Computed values

CeYBiO2 in I4mm by r²SCAN → average Bader volume of Ce 19.2 Å^3, average Bader volume of Y 14.6 Å^3, average Bader volume of Bi 44.3 Å^3, average Bader volume of O 13.2 Å^3
KBiSnBr6 in P4_2nm by r2SCAN+rVV10 → E_above_hull 62 meV atom⁻¹, atomisation energy per atom 2.80 eV/atom, density ρ 4.19 g cm⁻³, formation energy with SOC -0.995 eV/atom